{"formula": "4H-SiC", "case": "Al-B pair (Al(Si)–B(C)), 4H polytype, charge +1, spin 1/2, on the hexagonal site of Si and the quasi-cubic site of C, about Cs symmetry, nucleus: Si with 3 C at 1.86 to 1.90 Å and 1 B at 1.96 Å, 1.96 Å from the atom with the most spin, mean of 2 alike", "xc": "DD-PBE0 on HSE06 geometries", "remark": "this charge is never the stable one; probably depends on the cell's size", "net spin on the atom (in its Voronoi cell) [electrons]": 0.028}
{"formula": "monoclinic HfO2", "sg": "P21/c", "case": "In on Hf's site next to interstitial Li, charge -1, spin 1/2, about C1 symmetry, nucleus: Hf with 7 O at 2.04 to 2.24 Å, 3.6 Å from the atom with the most spin", "xc": "DD-PBE0 on HSE06 geometries", "remark": "this charge is never the stable one", "net spin on the atom (in its Voronoi cell) [electrons]": 0.009}